First-principles data

BaS2Sn in Pm / r2SCAN meta-GGA (remark: without LO-TO splitting) / highest phonon wavenumber at q = 0 (without LO–TO splitting): 297 cm⁻¹
CoTa2 in I4/mcm, -2% (001) biaxial strain / r2SCAN meta-GGA (remark: without LO-TO splitting) / highest phonon wavenumber at q = 0 (without LO–TO splitting): 321 cm⁻¹
HfPt3S8 in P-3m1 / HSE06+D3(BJ) (remark: without LO-TO splitting) / highest phonon wavenumber at q = 0 (without LO–TO splitting): 371 cm⁻¹
I6K2Te in Fm-3m / r2SCAN+D3(BJ)-ATM (remark: without LO-TO splitting) / highest phonon wavenumber at q = 0 (without LO–TO splitting): 164 cm⁻¹
AlGaZn2 in C2/m, at 12 GPa / HISS (remark: without LO-TO splitting) / highest phonon wavenumber at q = 0 (without LO–TO splitting): 315 cm⁻¹
O3W in P-421m, +0.75% (001) biaxial strain / GGA-PBEsol (remark: without LO-TO splitting) / highest phonon wavenumber at q = 0 (without LO–TO splitting): 1030 cm⁻¹
Mo4STe7 in P3m1 / rVV10 (remark: without LO-TO splitting) / highest phonon wavenumber at q = 0 (without LO–TO splitting): 346 cm⁻¹
BiCa2NaO in P4/mmm / GGA-PBEsol (remark: without LO-TO splitting) / highest phonon wavenumber at q = 0 (without LO–TO splitting): 334 cm⁻¹
InO4P in F-43m / r2SCAN meta-GGA (remark: without LO-TO splitting) / highest phonon wavenumber at q = 0 (without LO–TO splitting): 1139 cm⁻¹
CaH6LuNa in P-6, at 10 GPa / Hartree-Fock (remark: without LO-TO splitting) / highest phonon wavenumber at q = 0 (without LO–TO splitting): 1461 cm⁻¹
BaHgAsH in P4/nmm / GGA-PBEsol (remark: without LO-TO splitting) / highest phonon wavenumber at q = 0 (without LO–TO splitting): 774 cm⁻¹
Sr2CdI6 in P-31m, at 3 GPa / DFT-LDA (remark: without LO-TO splitting) / highest phonon wavenumber at q = 0 (without LO–TO splitting): 171 cm⁻¹